Within DFT-PBEsol, a gallium substitutional on tin (Ga$_{\mathrm{Sn}}$) in tin titanium oxide (SnTiO$_3$) (P-1) (sublattice concentration 1/6) (remark: doubtful: it relaxed to a cell whose proportions differ from the given one's by over 8%) is found to have a net spin magnetic moment per cell of 1 μ_B and a highest spin magnetic moment among all atomic sites of 0.159 μ_B.
A neutral copper interstitial (Cu$_{\mathrm{i}}$) in magnesium cadmium zinc sulfide (Mg$_3$CdZn$_4$S$_8$) (Cm) (cell size N$_{atoms}$ = 32) was studied in EV93 (remark: doubtful: the moment doesn't fit the electron count, so bands are partly filled on this k-mesh), where its net spin magnetic moment per cell equals 0.752 μ_B and its highest spin magnetic moment among all atomic sites equals 0.121 μ_B.
An arsenic substitutional on tellurium (As$_{\mathrm{Te}}$) (6-fold site) in rubidium tin telluride (Rb$_2$SnTe$_5$) (Fmmm) (sublattice concentration 1/20) was studied in DFT-PBEsol, where its net spin magnetic moment per cell equals 1 μ_B and its highest spin magnetic moment among all atomic sites equals 0.285 μ_B.
A chlorine substitutional on oxygen (Cl$_{\mathrm{O}}$) (2-fold site) in strontium vanadium oxide (SrV$_3$O$_7$) (Pmmn) (with 3.57% chlorine) was studied in r²SCAN+rVV10 (remark: doubtful: it relaxed to a cell whose proportions differ from the given one's by over 8%), where its net spin magnetic moment per cell equals 13 μ_B and its highest spin magnetic moment among all atomic sites equals 1.602 μ_B.
Within DFT-r2SCAN, a neutral O vacancy (next to 6 Mg) in Mg6CoNiO8 (P4/mmm) (32-atom cell) (remark: doubtful: the moment doesn't fit the electron count, so bands are partly filled on this k-mesh) is found to have a net spin magnetic moment per cell of 8.243 μ_B and a highest spin magnetic moment among all atomic sites of 2.472 μ_B.
Within DFT-r2SCAN, a neutral Mn-on-P antisite in Ag3MnP2O8 (P-1) (42-atom cell) is found to have a net spin magnetic moment per cell of 14 μ_B and a highest spin magnetic moment among all atomic sites of 3.492 μ_B.
A phosphorus substitutional on carbon (P$_{\mathrm{C}}$) in a sheet of CoC$_4$N$_2$H$_4$Cl$_2$ (sublattice concentration 1/8) was studied in HLE17, where its net spin magnetic moment per cell equals 3 μ_B and its highest spin magnetic moment among all atomic sites equals 1.112 μ_B.
A neutral scandium vacancy (Vac$_{\mathrm{Sc}}$) in scandium vanadium chromium oxide (ScVCr$_2$O$_6$) (R3) (cell size N$_{atoms}$ = 40) was studied in r²SCAN+rVV10, where its net spin magnetic moment per cell equals 19 μ_B and its highest spin magnetic moment among all atomic sites equals 2.556 μ_B.
A neutral Rb vacancy (next to 8 Rb and 6 Sb) in Rb5AgSb2 (R-3m) (32-atom cell) was studied in DFT-PBEsol (remark: doubtful: the moment doesn't fit the electron count, so bands are partly filled on this k-mesh), where its net spin magnetic moment per cell equals 0.890 μ_B and its highest spin magnetic moment among all atomic sites equals 0.038 μ_B.
Within DFT-PBEsol, As substituting for S in HfS2 (I41/amd) (1 in 16) (remark: doubtful) is found to have a net spin magnetic moment per cell of 0.311 μ_B and a highest spin magnetic moment among all atomic sites of 0.090 μ_B.
Within r²SCAN+D3(BJ)-ATM, Ge substituting for P in Zn2PN3 (Cmc21) (1 in 6) (remark: doubtful: the moment doesn't fit the electron count, so bands are partly filled on this k-mesh) is found to have a net spin magnetic moment per cell of 0.523 μ_B and a highest spin magnetic moment among all atomic sites of 0.063 μ_B.
A neutral native gallium interstitial (Ga$_{\mathrm{i}}$) in Ga$_3$NP$_2$ (I-4m2) (cell size N$_{atoms}$ = 30) was studied in DFT-r2SCAN (remark: doubtful: two programs disagree under PBEsol), where its net spin magnetic moment per cell equals 1 μ_B.
An iodine substitutional on tellurium (I$_{\mathrm{Te}}$) in Al$_2$Se$_2$Te (I4$_1$md) (sublattice concentration 1/8) was studied in DFT-PBEsol, where its net spin magnetic moment per cell equals 1 μ_B and its highest spin magnetic moment among all atomic sites equals 0.083 μ_B.
Within DFT-PBEsol, a neutral hafnium-on-barium antisite (Hf$_{\mathrm{Ba}}$) (site 1 of 2) in barium hafnium titanium oxide (Ba$_4$Hf$_3$TiO$_{12}$) (Amm2) (cell size N$_{atoms}$ = 40) (remark: doubtful: the moment doesn't fit the electron count, so bands are partly filled on this k-mesh) is found to have a net spin magnetic moment per cell of 1.875 μ_B and a highest spin magnetic moment among all atomic sites of 0.448 μ_B.
A neutral Mg vacancy in MgCd3Se4 (P3m1) (32-atom cell) was studied in DFT-PBEsol (remark: doubtful: the moment doesn't fit the electron count, so bands are partly filled on this k-mesh), where its net spin magnetic moment per cell equals 0.711 μ_B and its highest spin magnetic moment among all atomic sites equals 0.125 μ_B.
A gallium substitutional on nickel (Ga$_{\mathrm{Ni}}$) in nickel thallium osmium oxide (NiTl$_2$OsO$_6$) (Fm-3m) (sublattice concentration 1/4) was studied in SCAN+rVV10 (remark: not the ground state; doubtful: the moment doesn't fit the electron count, so bands are partly filled on this k-mesh), where its net spin magnetic moment per cell equals 7.222 μ_B and its highest spin magnetic moment among all atomic sites equals 1.743 μ_B.
Within DFT (LDA), a neutral tantalum vacancy (V$_{\mathrm{Ta}}$) (8-fold site) in magnesium titanium tantalum oxide (MgTiTa$_2$O$_8$) (C2) (cell size N$_{atoms}$ = 48) is found to have a net spin magnetic moment per cell of 1.05 μ_B and a highest spin magnetic moment among all atomic sites of 0.274 μ_B.
A bromine substitutional on carbon (Br$_{\mathrm{C}}$) in scandium carbide (Sc$_4$C$_3$) (I-43d) (sublattice concentration 1/12) was studied in rev-vdW-DF2 (remark: doubtful: a missing or small moment may come from starting with too little spin, or none), where its net spin magnetic moment per cell equals 0.001 μ_B and its highest spin magnetic moment among all atomic sites equals 0.000 μ_B.
An iron substitutional on hafnium (Fe$_{\mathrm{Hf}}$) in cotunnite HfO$_2$ (Pnma) (sublattice concentration 1/8) was studied in DFT-r2SCAN, where its net spin magnetic moment per cell equals 4 μ_B and its highest spin magnetic moment among all atomic sites equals 3.039 μ_B.
A phosphorus substitutional on sulfur (P$_{\mathrm{S}}$) in MoSTe (P-6m2) (sublattice concentration 1/8) was studied in r²SCAN+rVV10 (remark: doubtful), where its net spin magnetic moment per cell equals 0.234 μ_B and its highest spin magnetic moment among all atomic sites equals 0.033 μ_B.
Within TASK, an iridium substitutional on lithium (Ir$_{\mathrm{Li}}$) in alpha-Li$_2$O (sublattice concentration 1/32) is found to have a net spin magnetic moment per cell of 1.992 μ_B and a highest spin magnetic moment among all atomic sites of 1.455 μ_B.
Within DFT-PBEsol, a neutral Cu interstitial in SrVZnF6 (P312) (27-atom cell) is found to have a net spin magnetic moment per cell of 8 μ_B and a highest spin magnetic moment among all atomic sites of 2.175 μ_B.
Within DFT-r2SCAN, a zirconium substitutional on tantalum (Zr$_{\mathrm{Ta}}$) (site 1 of 2) in lanthanum yttrium tantalum oxide (LaYTa$_2$O$_8$) (C2) (sublattice concentration 1/4) is found to have a net spin magnetic moment per cell of 1 μ_B and a highest spin magnetic moment among all atomic sites of 0.200 μ_B.
Within r²SCAN+rVV10, Sn substituting for In in Ba2RuInO6 (Fm-3m) (1 in 4) (remark: not the ground state) is found to have a net spin magnetic moment per cell of 11.07 μ_B and a highest spin magnetic moment among all atomic sites of 1.712 μ_B.